Simulation summary

Task: estimate the binary-encounter-Bethe (BEB) theory on Hartree-Fock orbitals with an ωB97M-V threshold result for gaseous nPrNH2 (name: propylamine) (remark: not checked against measurements).
Answer: total electron-impact ionization cross section at 70 eV 10.7 Å², total electron-impact ionization cross section at 100 eV 10.5 Å², total electron-impact ionization cross section at 200 eV 8.37 Å², total electron-impact ionization cross section at 500 eV 4.92 Å² and total electron-impact ionization cross section at 1000 eV 2.98 Å²